DFT results

Calculations on trigonal CdMg5SSe5 (P31m) with PBEsol+D3(BJ) yield a formation energy per atom of -1.13 eV/atom.
Calculations on rhombohedral Hf2Mg3 (R-3m) with HSE06 (remark: doubtful: it includes the strain energy of another functional's geometry) yield a formation energy per atom of 0.03 eV/atom.